Si–H bond-breaking reaction of the model silicon cluster Si(SiH3)F2-H with water in the aqueous phase, 3 additional explicit water molecules, pure water, associative mechanism by ωB97M-V/SMD//B3LYP-D4 (remark: this method missed its lab check) => electronic energy of the pre-reaction complex with respect to the separated reactants -25.9 kJ/mol, TS1 electronic energy relative to infinitely separated reactants (Si-O bond forming, 2 H transfers) 2.2 kJ/mol, electronic energy of the intermediate (IM, adduct) relative to the separated-reactant asymptote -26.8 kJ/mol, TS2 electronic energy referenced to the free reactants (Si-H bond-breaking and H-transfer step) 25.4 kJ/mol, electronic energy ΔE of the product complex referenced to the free reactants -96.7 kJ/mol
Ge–Si bond cleavage in GeH(SiH3)2-SiH3 (a cluster model of SiGe) by HF2⁻ in aqueous solution, microsolvated by 3 additional H2O, c(etchant) = 1 mol/L, direct path without an adduct by ωB97M-V/SMD//B3LYP-D4 (remark: this method missed its lab check) => electronic energy of the pre-reaction complex with respect to the separated reactants -22.7 kJ/mol, electronic energy of the transition state relative to the separated reactants (Si-F forms, Ge-F forms, Ge-Si breaks and H transfer) 118.8 kJ/mol, electronic energy ΔE of the product complex referenced to the free reactants -25.3 kJ/mol
Si–N bond cleavage in Si(NH2)3-N(CH3)2 (a cluster model of SiCN) by HF2⁻ in aqueous solution, plus 3 explicit H2O, etchant conc. 1 M, proceeding associatively by ωB97M-V/SMD//B3LYP-D4 (remark: this method missed its lab check) => electronic energy of the pre-reaction complex with respect to the separated reactants -73.0 kJ/mol, electronic energy of the first transition state (Si-F bond formation) relative to the separated reactants -59.9 kJ/mol, electronic energy of the intermediate (IM, adduct) relative to the separated-reactant asymptote -115.8 kJ/mol, electronic energy change from the isolated reactants to transition state 2 (Si-N bond dissociation) -84.4 kJ/mol, electronic energy ΔE of the product complex referenced to the free reactants -110.8 kJ/mol
Si-N bond-breaking step for H-rich SiN_x:H or polysilazane (cluster model SiH(NH2)2-NHSiH3) reacting with HF in water, plus 3 explicit H2O, etchant conc. 1 M, proceeding associatively by ωB97M-V/SMD//B3LYP-D4 (remark: this method missed its lab check) => electronic energy of the pre-reaction complex with respect to the separated reactants -53.0 kJ/mol, electronic energy of the first transition state (Si-F bond formation) relative to the separated reactants -49.3 kJ/mol, electronic energy ΔE of the first intermediate (an adduct) with the separated reactants as zero -120.2 kJ/mol, relative electronic energy of TS2 (H transfer, separated reactants as zero) -70.1 kJ/mol, ΔE_elec of INT2 (adduct) vs. separated reactants -70.8 kJ/mol, electronic energy of the third transition state relative to the separated reactants (Si-O forms and H transfer) -46.1 kJ/mol
Ge–Ge bond oxidation by H2O2 in water (GeH(GeH3)(SiH3)-GeH3 cluster model of SiGe), 3 extra explicit waters, c(etchant) = 1 mol/L, oxidation in one step by ωB97M-V/SMD//B3LYP-D4 (remark: this method missed its lab check) => electronic energy of the pre-reaction complex with respect to the separated reactants -26.5 kJ/mol, electronic energy ΔE of the product complex referenced to the free reactants -373.4 kJ/mol
the aqueous cleavage of the Si-Si bond of Si(OH)2-Si on an edge of a ten-atom cage cut from silicon and capped with H, as on a (100) face (a cluster model of silicon) by F⁻, 3 further explicit waters, etchant at 1 mol/L, associative path by ωB97M-V/SMD//B3LYP-D4 (remark: this method missed its lab check) => electronic energy of the pre-reaction complex with respect to the separated reactants -62.0 kJ/mol, electronic energy of the first transition state (Si-F bond formation) relative to the separated reactants -41.9 kJ/mol, electronic energy ΔE of the first intermediate (an adduct) with the separated reactants as zero -60.3 kJ/mol, electronic energy of TS2 (Si–Si bond cleavage) relative to separated reactants -47.9 kJ/mol, electronic energy change from the isolated reactants to the second intermediate (bond cleaved, center bearing a new group) -64.5 kJ/mol, electronic energy of the third transition state (hydrogen transfer) with respect to the separated reactants -41.2 kJ/mol
reaction in water of the OH⁻ anion with the silicon nitride model compound Si(NH2)3-NHSi(NH2)3 to break the Si–N bond, plus 3 explicit H2O, etchant conc. 1 M, proceeding associatively by ωB97M-V/SMD//B3LYP-D4 (remark: this method missed its lab check) => electronic energy of the pre-reaction complex with respect to the separated reactants -48.1 kJ/mol, electronic energy of the first transition state (Si-O bond formation) relative to the separated reactants -13.2 kJ/mol, electronic energy ΔE of the first intermediate (an adduct) with the separated reactants as zero -50.2 kJ/mol, relative electronic energy of TS2 (H transfer, separated reactants as zero) -44.4 kJ/mol, ΔE_elec of INT2 (adduct) vs. separated reactants -71.3 kJ/mol, electronic energy of the third transition state (hydrogen transfer) with respect to the separated reactants -9.7 kJ/mol
F⁻-induced Si–N bond scission in Si(NHSiH3)(OH)2-NHSiH3 (a cluster representing silicon nitride) in water, plus 3 explicit H2O, etchant conc. 1 M, proceeding associatively by ωB97M-V/SMD//B3LYP-D4 (remark: this method missed its lab check) => electronic energy of the pre-reaction complex with respect to the separated reactants -60.0 kJ/mol, electronic energy of the first transition state (Si-F bond formation) relative to the separated reactants -36.2 kJ/mol, electronic energy ΔE of the first intermediate (an adduct) with the separated reactants as zero -59.7 kJ/mol, relative electronic energy of TS2 (H transfer, separated reactants as zero) -16.2 kJ/mol, ΔE_elec of INT2 (adduct) vs. separated reactants -22.8 kJ/mol, electronic energy of TS3 (Si–N bond cleavage and H transfer) relative to separated reactants -12.7 kJ/mol
aqueous-phase oxidation of Si(OH)3-SnH3 (a cluster representing SiGeSn) at the Si-Sn bond by the HO2⁻ ion, multistep oxidation in 1 M etchant with 3 extra explicit solvent waters by ωB97M-V/SMD//B3LYP-D4 (remark: this method missed its lab check) => electronic energy of the pre-reaction complex with respect to the separated reactants -84.8 kJ/mol, electronic energy of the first transition state (Si-O bond formation) relative to the separated reactants -56.1 kJ/mol, electronic energy of the intermediate (IM, adduct) relative to the separated-reactant asymptote -68.7 kJ/mol, electronic energy of the second transition state relative to the separated reactants (Sn-O forms, Si-Sn breaks, O-O breaks and H transfer) -64.8 kJ/mol, electronic energy ΔE of the product complex referenced to the free reactants -540.9 kJ/mol
Ge–Ge bond cleavage by water in the Ge cluster model GeH2(GeH3)-GeH3 in the aqueous phase, extra explicit H2O: 3, medium: pure water, mechanism: direct with no adduct by ωB97M-V/SMD//B3LYP-D4 (remark: this method missed its lab check) => electronic energy of the pre-reaction complex with respect to the separated reactants -25.8 kJ/mol, intermediate's electronic energy (after bond scission and attachment of a new group to the center) referenced to the reactants at infinite separation 119.7 kJ/mol, relative electronic energy of TS2 (H transfer, separated reactants as zero) 122.0 kJ/mol, electronic energy ΔE of the product complex referenced to the free reactants 2.0 kJ/mol
the aqueous cleavage of the Si-O bond of SiF3-OPO(OH)2 (a cluster model of phosphosilicate glass) by water (helped by H3PO4), 3 further explicit waters, etchant at 1 mol/L, associative path by ωB97M-V/SMD//B3LYP-D4 (remark: this method missed its lab check) => electronic energy of the pre-reaction complex with respect to the separated reactants -68.1 kJ/mol, electronic energy of the first transition state (Si-O bond formation) relative to the separated reactants -69.0 kJ/mol, electronic energy ΔE of the first intermediate (an adduct) with the separated reactants as zero -95.7 kJ/mol, relative electronic energy of TS2 (H transfer, separated reactants as zero) -69.6 kJ/mol, ΔE_elec of INT2 (adduct) vs. separated reactants -101.5 kJ/mol, E_elec(TS3, Si–O cleavage) − ΣE_elec(isolated reactants) -81.0 kJ/mol
the aqueous cleavage of the Si-N bond of SiF3-NHSiH3 (a cluster model of silicon nitride) by HF with H3PO4, 3 further explicit waters, etchant at 1 mol/L, its parts already together, associative path by ωB97M-V/SMD//B3LYP-D4 (remark: this method missed its lab check) => electronic energy of the pre-reaction complex with respect to the separated reactants -22.7 kJ/mol, electronic energy of the first transition state (Si–F bond formation with hydrogen transfer) with respect to the isolated reactants -14.3 kJ/mol, electronic energy ΔE of the first intermediate (an adduct) with the separated reactants as zero -65.5 kJ/mol, relative electronic energy of TS2 (H transfer, separated reactants as zero) -52.4 kJ/mol, ΔE_elec of INT2 (adduct) vs. separated reactants -85.9 kJ/mol, electronic energy change from the separated reactants to the third transition state, in which a new Si–O bond is formed -80.0 kJ/mol
Si–Si scission by aqueous HF/CH3COOH in Si(OH)3-SiH3 (Si cluster model), 3 more waters included explicitly, 1 mol dm⁻³ etchant with its components already associated, proceeds associatively by ωB97M-V/SMD//B3LYP-D4 (remark: this method missed its lab check) => electronic energy of the pre-reaction complex with respect to the separated reactants -40.4 kJ/mol, electronic energy of the first transition state (Si-F bond formation) relative to the separated reactants -17.9 kJ/mol, electronic energy of the intermediate (IM, adduct) relative to the separated-reactant asymptote -36.0 kJ/mol, electronic energy of the second transition state relative to the separated reactants (Si-Si breaks and H transfer) 10.3 kJ/mol, electronic energy ΔE of the product complex referenced to the free reactants -170.5 kJ/mol
the aqueous cleavage of the Zr-O bond of ZrF3-OZr(OH)3 (a cluster model of ZrO2) by H3PO4, 3 further explicit waters, etchant at 1 mol/L, a path on which the metal first binds the new group by ωB97M-V/SMD//B3LYP-D4 (remark: this method missed its lab check; includes the metal's uptake of water; the metal may hold too few waters; forms with a further bridge, which can be much lower, were left out) => electronic energy of the pre-reaction complex with respect to the separated reactants -174.8 kJ/mol, electronic energy of the first transition state (Zr-O bond formation) relative to the separated reactants -163.7 kJ/mol, electronic energy of the 1st intermediate (target bond intact, non-water ligand added to the metal) minus the sum of the electronic energies of the isolated reactants -224.6 kJ/mol, electronic energy of the second saddle point (2 H transferred) relative to the separated-reactant asymptote -169.9 kJ/mol, electronic energy, with respect to the isolated reactants, of the second intermediate with the bond unbroken and a new group other than H2O bound to the metal centre -224.5 kJ/mol, electronic energy change from the separated reactants to the third transition state, in which a new Zr–O bond is formed -187.3 kJ/mol
the aqueous cleavage of the Si-N bond of Si(NH2)2F-NHSiH3 (a cluster model of silicon nitride) by HCl, 3 further explicit waters, etchant at 1 mol/L, its parts already together, associative path by ωB97M-V/SMD//B3LYP-D4 (remark: this method missed its lab check) => electronic energy of the pre-reaction complex with respect to the separated reactants -73.0 kJ/mol, electronic energy of the first transition state (Si-O bond formation) relative to the separated reactants -61.5 kJ/mol, electronic energy ΔE of the first intermediate (an adduct) with the separated reactants as zero -97.7 kJ/mol, relative electronic energy of TS2 (H transfer, separated reactants as zero) -67.3 kJ/mol, ΔE_elec of INT2 (adduct) vs. separated reactants -101.2 kJ/mol, electronic energy of the third transition state (hydrogen transfer) with respect to the separated reactants -92.7 kJ/mol
Si–Si scission by aqueous HF/CH3COOH in Si(SiH3)F2-SiH3 (Si cluster model), 3 more waters included explicitly, 1 mol dm⁻³ etchant with its components already associated, proceeds associatively by ωB97M-V/SMD//B3LYP-D4 (remark: this method missed its lab check) => electronic energy of the pre-reaction complex with respect to the separated reactants -47.8 kJ/mol, TS1 electronic energy relative to infinitely separated reactants (Si-F bond forming, 2 H transfers) -38.4 kJ/mol, electronic energy ΔE of the first intermediate (an adduct) with the separated reactants as zero -58.1 kJ/mol, electronic energy change from the isolated reactants to the second intermediate (bond cleaved, center bearing a new group) 8.2 kJ/mol, electronic energy of TS3 (2 H transfers) relative to the separated reactants 13.9 kJ/mol, electronic energy ΔE of the product complex referenced to the free reactants -164.4 kJ/mol
aqueous cleavage of the Si-F bond of Si(OSiH3)(OH)2-F (a cluster model of fluorinated SiO2) by acid hydrolysis with H3O⁺, plus 3 explicit H2O, etchant conc. 1 M, proceeding associatively by ωB97M-V/SMD//B3LYP-D4 (remark: this method missed its lab check; probably too high, as the hydronium must stay beside the bond) => electronic energy of the pre-reaction complex with respect to the separated reactants -41.9 kJ/mol, electronic energy of the first transition state (Si-O bond formation) relative to the separated reactants -12.7 kJ/mol, electronic energy ΔE of the first intermediate (an adduct) with the separated reactants as zero -21.0 kJ/mol, relative electronic energy of TS2 (H transfer, separated reactants as zero) 7.9 kJ/mol, ΔE_elec of INT2 (adduct) vs. separated reactants 5.0 kJ/mol, electronic energy of TS3 (Si–F bond cleavage and H transfer) relative to separated reactants 35.1 kJ/mol
cleavage of the Si–C bond in Si(OH)3-C(SiH3)3 (model cluster for SiC or SiCO) by aqueous HF2⁻, plus 3 explicit H2O, etchant conc. 1 M, proceeding associatively by ωB97M-V/SMD//B3LYP-D4 (remark: this method missed its lab check) => electronic energy of the pre-reaction complex with respect to the separated reactants -61.6 kJ/mol, electronic energy of the first transition state (Si-F bond formation) relative to the separated reactants -10.3 kJ/mol, electronic energy ΔE of the first intermediate (an adduct) with the separated reactants as zero -38.2 kJ/mol, electronic energy change from the isolated reactants to transition state 2 (Si-C bond dissociation) 19.2 kJ/mol, electronic energy change from the isolated reactants to the second intermediate (bond cleaved, center bearing a new group) 8.1 kJ/mol, electronic energy of TS3 (3 H transfers) relative to the separated reactants 17.7 kJ/mol
reaction in which H2O2 oxidizes the Si-Si bond of the silicon model cluster Si(SiH3)F2-SiH3 in water, multistep oxidation in 1 M etchant with 3 extra explicit solvent waters by ωB97M-V/SMD//B3LYP-D4 (remark: this method missed its lab check) => electronic energy of the pre-reaction complex with respect to the separated reactants -33.5 kJ/mol, electronic energy of the first transition state (Si–O bond formation with hydrogen transfer) with respect to the isolated reactants -16.4 kJ/mol, electronic energy of the intermediate (IM, adduct) relative to the separated-reactant asymptote -21.3 kJ/mol, electronic energy of the second transition state relative to the separated reactants (Si-O forms, Si-Si breaks, O-O breaks and H transfer) 5.0 kJ/mol, electronic energy ΔE of the product complex referenced to the free reactants -588.0 kJ/mol
aqueous-phase Si–C bond cleavage by H2O in a Si(OSiH3)2(OH)-CH3 cluster model of low-k organosilicate glass, 3 additional explicit water molecules, pure water, associative mechanism by ωB97M-V/SMD//B3LYP-D4 (remark: this method missed its lab check) => electronic energy of the pre-reaction complex with respect to the separated reactants -35.0 kJ/mol, TS1 electronic energy relative to infinitely separated reactants (Si-O bond forming, 2 H transfers) 51.9 kJ/mol, electronic energy of the intermediate (IM, adduct) relative to the separated-reactant asymptote 41.9 kJ/mol, relative electronic energy of transition state 2 (Si-C scission and H transfer, separated reactants as zero) 147.1 kJ/mol, electronic energy ΔE of the product complex referenced to the free reactants -116.1 kJ/mol
strained SiO2 etching by OH⁻(aq) (ring cluster Si(OH)2O(SiH2O)2, Si-O bond broken at Si(OH)2-O), plus 3 explicit H2O, etchant conc. 1 M, proceeding associatively by ωB97M-V/SMD//B3LYP-D4 (remark: this method missed its lab check) => electronic energy of the pre-reaction complex with respect to the separated reactants -93.0 kJ/mol, TS1 electronic energy relative to infinitely separated reactants (Si-O bond forming, 2 H transfers) -33.6 kJ/mol, electronic energy of the intermediate (IM, adduct) relative to the separated-reactant asymptote -82.3 kJ/mol, electronic energy change from the isolated reactants to transition state 2 (Si-O bond dissociation) -65.7 kJ/mol, electronic energy ΔE of the product complex referenced to the free reactants -101.6 kJ/mol
aqueous cleavage of the Si-O bond of Si(CH(CH3)2)(OH)2-OSiH3 (a cluster model of a low-k film or a silane's monolayer) by water, 3 additional explicit water molecules, pure water, associative mechanism by ωB97M-V/SMD//B3LYP-D4 (remark: this method missed its lab check) => electronic energy of the pre-reaction complex with respect to the separated reactants -40.6 kJ/mol, TS1 electronic energy relative to infinitely separated reactants (Si-O bond forming, 2 H transfers) 46.4 kJ/mol, electronic energy of the intermediate (IM, adduct) relative to the separated-reactant asymptote 42.4 kJ/mol, relative electronic energy of transition state 2 (Si-O scission and H transfer, separated reactants as zero) 45.6 kJ/mol, electronic energy ΔE of the product complex referenced to the free reactants -24.4 kJ/mol
NH3-assisted Si(NHSiH3)2(OH)-NHSiH3 + H2O reaction (aqueous Si–N cleavage, silicon nitride cluster model), plus 3 explicit H2O, etchant conc. 1 M, proceeding associatively by ωB97M-V/SMD//B3LYP-D4 (remark: this method missed its lab check) => electronic energy of the pre-reaction complex with respect to the separated reactants -42.7 kJ/mol, electronic energy of the first transition state (Si-O bond formation) relative to the separated reactants -7.3 kJ/mol, electronic energy ΔE of the first intermediate (an adduct) with the separated reactants as zero -13.4 kJ/mol, relative electronic energy of TS2 (H transfer, separated reactants as zero) -9.5 kJ/mol, ΔE_elec of INT2 (adduct) vs. separated reactants -31.6 kJ/mol, electronic energy of the third transition state (hydrogen transfer) with respect to the separated reactants -6.1 kJ/mol
aqueous oxidation of the Si-As bond of SiH2(OH)-AsH2 (a cluster model of arsenic-doped silicon) by peracetic acid, multistep oxidation in 1 M etchant with 3 extra explicit solvent waters by ωB97M-V/SMD//B3LYP-D4 (remark: this method missed its lab check) => electronic energy of the pre-reaction complex with respect to the separated reactants -34.0 kJ/mol, electronic energy of the first transition state relative to the separated reactants (As-O forms and O-O breaks) 43.8 kJ/mol, electronic energy of the first intermediate relative to the separated reactants (with the bond whole after the oxidant has split) -291.0 kJ/mol, electronic energy at the second saddle point (forming Si···O bond) with the separated reactants taken as zero -278.9 kJ/mol, electronic energy of the second intermediate relative to the separated reactants (adduct after the oxidant has split) -317.4 kJ/mol, E_elec(TS3, Si–As cleavage) − ΣE_elec(isolated reactants) -293.9 kJ/mol
F⁻ attack on the germanium model cluster Ge(GeH3)3-GeH3 with Ge–Ge bond rupture in aqueous solution, microsolvated by 3 additional H2O, c(etchant) = 1 mol/L, direct path without an adduct by ωB97M-V/SMD//B3LYP-D4 (remark: this method missed its lab check) => electronic energy of the pre-reaction complex with respect to the separated reactants -27.2 kJ/mol, electronic energy of the first transition state relative to the separated reactants (Ge-F forms and Ge-Ge breaks) 82.7 kJ/mol, intermediate's electronic energy (after bond scission and attachment of a new group to the center) referenced to the reactants at infinite separation 81.7 kJ/mol, electronic energy of the second transition state relative to the separated reactants (Ge-O forms and H transfer) 122.1 kJ/mol, electronic energy ΔE of the product complex referenced to the free reactants 32.0 kJ/mol
H3PO4 attack on SiH(OSiH3)2–OSiH3 (molecular model of hydridosilsesquioxane) in water with cleavage of the Si–O bond, plus 3 explicit H2O, etchant conc. 1 M, proceeding associatively by ωB97M-V/SMD//B3LYP-D4 (remark: this method missed its lab check) => electronic energy of the pre-reaction complex with respect to the separated reactants -41.6 kJ/mol, electronic energy of the first transition state (Si-O bond formation) relative to the separated reactants -4.1 kJ/mol, electronic energy of the intermediate (IM, adduct) relative to the separated-reactant asymptote -9.1 kJ/mol, relative electronic energy of transition state 2 (Si-O scission and H transfer, separated reactants as zero) 2.4 kJ/mol, electronic energy ΔE of the product complex referenced to the free reactants -36.4 kJ/mol
hydrolytic cleavage of the silicon–oxygen bond of the SiO2 model compound Si(OSiH3)3-OH facilitated by aqueous H3PO4, plus 3 explicit H2O, etchant conc. 1 M, proceeding associatively by ωB97M-V/SMD//B3LYP-D4 (remark: this method missed its lab check) => electronic energy of the pre-reaction complex with respect to the separated reactants -48.6 kJ/mol, TS1 electronic energy relative to infinitely separated reactants (Si-O bond forming, 2 H transfers) 12.0 kJ/mol, electronic energy of the intermediate (IM, adduct) relative to the separated-reactant asymptote -13.0 kJ/mol, electronic energy change from the isolated reactants to transition state 2 (Si-O bond dissociation) -10.0 kJ/mol, electronic energy ΔE of the product complex referenced to the free reactants -46.9 kJ/mol
cleavage of the Si–C bond in Si(OH)3-CH(SiH3)2 (model cluster for SiC or SiCO) by aqueous OH⁻, plus 3 explicit H2O, etchant conc. 1 M, proceeding associatively by ωB97M-V/SMD//B3LYP-D4 (remark: this method missed its lab check) => electronic energy of the pre-reaction complex with respect to the separated reactants -86.9 kJ/mol, electronic energy of the first transition state (Si-O bond formation) relative to the separated reactants -33.5 kJ/mol, electronic energy of the intermediate (IM, adduct) relative to the separated-reactant asymptote -63.4 kJ/mol, relative electronic energy of transition state 2 (Si-C scission and H transfer, separated reactants as zero) -11.8 kJ/mol, electronic energy ΔE of the product complex referenced to the free reactants -152.9 kJ/mol
water-induced Y–O bond scission in aqueous YCl2(H2O)-OY(OH)2(H2O) (a molecular model of Y2O3), hydrolyzed in pure water, 3 more waters included explicitly by ωB97M-V/SMD//B3LYP-D4 (remark: this method missed its lab check; includes the metal's uptake of water; the metal may hold too few waters; forms with a further bridge, which can be much lower, were left out) => electronic energy of the pre-reaction complex with respect to the separated reactants -154.4 kJ/mol, transition-state electronic energy for Y–O bond cleavage relative to separated reactants -108.9 kJ/mol, electronic energy ΔE of the product complex referenced to the free reactants -126.5 kJ/mol
the aqueous cleavage of the Si-N bond of Si(NH2)(OH)2-N(SiH3)2 (a cluster model of silicon nitride) by acid hydrolysis with H3O⁺, 3 further explicit waters, etchant at 1 mol/L, associative path by ωB97M-V/SMD//B3LYP-D4 (remark: this method missed its lab check) => electronic energy of the pre-reaction complex with respect to the separated reactants -86.3 kJ/mol, electronic energy of the first transition state (Si-O bond formation) relative to the separated reactants -71.4 kJ/mol, electronic energy ΔE of the first intermediate (an adduct) with the separated reactants as zero -88.1 kJ/mol, relative electronic energy of TS2 (H transfer, separated reactants as zero) -68.4 kJ/mol, ΔE_elec of INT2 (adduct) vs. separated reactants -69.5 kJ/mol, electronic energy of the third transition state (hydrogen transfer) with respect to the separated reactants -55.3 kJ/mol
water-induced Si–O bond scission in aqueous Si(OSiH3)2(OH)-OSiH3 (a molecular model of SiO2), 3 additional explicit water molecules, pure water, associative mechanism by ωB97M-V/SMD//B3LYP-D4 (remark: this method missed its lab check) => electronic energy of the pre-reaction complex with respect to the separated reactants -35.9 kJ/mol, electronic energy of the first transition state (Si-O bond formation) relative to the separated reactants -7.6 kJ/mol, electronic energy ΔE of the first intermediate (an adduct) with the separated reactants as zero -9.1 kJ/mol, relative electronic energy of TS2 (H transfer, separated reactants as zero) 18.0 kJ/mol, ΔE_elec of INT2 (adduct) vs. separated reactants 10.3 kJ/mol, electronic energy of the third transition state (hydrogen transfer) with respect to the separated reactants 15.8 kJ/mol
aqueous-phase oxidation of GeH(SiH3)2-SiH3 (a cluster representing SiGe) at the Ge-Si bond by the HO2⁻ ion, multistep oxidation in 1 M etchant with 3 extra explicit solvent waters by ωB97M-V/SMD//B3LYP-D4 (remark: this method missed its lab check) => electronic energy of the pre-reaction complex with respect to the separated reactants -32.6 kJ/mol, electronic energy of the first transition state (Si-O bond formation) relative to the separated reactants -27.4 kJ/mol, electronic energy of the first intermediate relative to the separated reactants (with the bond whole) -51.2 kJ/mol, electronic energy of the second intermediate relative to the separated reactants (with the bond broken and nothing in its place) -54.1 kJ/mol, electronic energy of the third transition state relative to the separated reactants (Ge-O forms and O-O breaks) -3.4 kJ/mol, electronic energy ΔE of the product complex referenced to the free reactants -468.6 kJ/mol